Calculated properties

1. ZrNi12Al3 in P4/mmm: DFT (r2SCAN) field gradient Vzz (Zr) 0.59 ×10²¹ V/m², field gradient's asymmetry (Zr) 0.00, quadrupole coupling size (Zr) 2.51 MHz, highest NQR line (Zr) 0.752 MHz